{"formula": "Pd₃Si₂S₆", "sg": "R3̄m", "xc": "rev-vdW-DF2", "average volume per atom [Å³/atom]": 27}
{"formula": "ordered AlSb₀.₈P₀.₂", "sg": "P2₁", "xc": "r2SCAN+rVV10", "average volume per atom [Å³/atom]": 27}